Computed values

r2SCAN meta-GGA predicts that Os2 Sb6 Tc1 in #58 (remark: the magnetic order is undecided) has a largest atomic moment of 0.77 μB, a magnetisation of 0.06 T, a size of the spin polarisation at Fermi level of 96 % and a lead of parallel spins over the best other order of 4 meV per magnetic atom. r2SCAN meta-GGA gives Sn1 V7 in #229 a largest atomic moment of 1.08 μB, a magnetisation of 0.00 T, a size of the spin polarisation at Fermi level of 0.00 % and a lead of parallel spins over the best other order of -12.6 meV per magnetic atom. r2SCAN meta-GGA predicts that B4 C1 Sc3 in #166 has a net magnetic moment of 0.00 μB per atom. r2SCAN meta-GGA gives TiNb4Te8 in P63/mmc a density of 7.04 g/cm³, an energy above competing phases of -5 meV/atom, a cohesive energy of 4.36 eV/atom and a states at Fermi level of 0.44 per eV per atom.